LAK gives Mg3ZnO4 in Pm-3m a calculated band gap of 3.35 eV. HSE06@PBE gives InGa2P3 in C2221 a calculated band gap of 2.10 eV. Experimentally, MgSe (zinc blende, F-43m) has a band gap of 4.05 eV (300 K). PBE+D3 gives rocksalt MgSe a calculated band gap of 1.88 eV. PBE0@PBE predicts that Cd2ZnCl6 in P-3m1 (+4.5% uniaxial strain along [11-20], other dimensions held) has a calculated band gap of 5.63 eV.